intermetallic Ni₂Al₃ (P-3m1, trigonal), interstitial P (Pᵢ) diffusion, at rest P takes a site of Al and pushes that atom out, at the highest saddle for diffusion in three dimensions, P next to 4 Ni and 5 Al, host Al/Ni displaced off the lattice sites by r2SCAN -> energy quantum of the softest of the three localised phosphorus vibrations with the host held fixed 26 meV, P vibrational energy ħω (middle of three modes, frozen host lattice) 29 meV, vibrational quantum hν of P in a rigid host (stiffest of three modes) 39 meV